AlNa$_{3}$P$_{2}$ in C2/c, neutral Al vacancy defect (VAl), 24-atom cell | LAK | calculated largest gap near E$_{F}$: 1.608 eV | calculated energy of the lowest unoccupied state relative to the highest occupied state: 0.000 eV